We ran r2SCAN+U on CrNaRb2O4 (P2_1) and found that its E_f is -2.00 eV atom⁻¹.
We ran r2SCAN on GdRbF4 (P4/mmm) and found that its 4p-projected electron count per Rb site in the occupied bands is 6.0, its DOS-weighted average of E − E_VBM over occupied Rb 4p states is -7.11 eV, its 5d-projected electron count per Gd site in the occupied bands is 0.9, its DOS-weighted average of E − E_VBM over occupied Gd 5d states is -2.42 eV, its 4f-projected electron count per Gd site in the occupied bands is 7.1 and its DOS-weighted average of E − E_VBM over occupied Gd 4f states is -1.13 eV.
We ran r2SCAN on Ga3RhCo2Hf3 (P-62m) and found that its largest sphere-integrated spin magnetisation is 0.95 μB, its avg. spin splitting (VBM − 1 eV to VBM) is 0.013 eV, its mean spin-splitting energy over the first 1 eV of the unoccupied bands is 0.005 eV, its maximal spin polarization P of the charge current is 0.0 % and its energy by which the best altermagnetic configuration is favored over the best non-altermagnetic one is 9.7 meV per magnetic atom.
We ran r2SCAN on Pb3MgTa2O9 (P-3m1) and found that its abs(C_Q) for Ta is 139 MHz and its highest zero-field quadrupole resonance frequency of the Ta nuclei is 29.7 MHz.
We ran r2SCAN on Al2O3 (P2_1/c) and found that its avg. Bader vol. (Al) is 3.5 Å³ and its avg. Bader vol. (O) is 15.2 Å³.
When LaLiPH (P4/nmm) is calculated with r2SCAN + spin-orbit coupling, the valence-band Δ_SO is 0.099 eV, the spin-splitting energy ΔE (VB) is 0.00 meV, the VB spin-splitting coefficient α is 0.00 eV Å, the spin splitting of the conduction band is 0.00 meV and the conduction-band spin-splitting coefficient α is 0.00 eV Å.
We ran r2SCAN+U on Co2GeF8 (P-1) and found that its average spin moment m_s per Co site including the moments it induces is 3 μB.
We ran r2SCAN on CaPdAs2 (Cmcm) and found that its avg. Bader vol. (Ca) is 13.9 Å³, its avg. Bader vol. (Pd) is 21.7 Å³ and its avg. Bader vol. (As) is 24.4 Å³.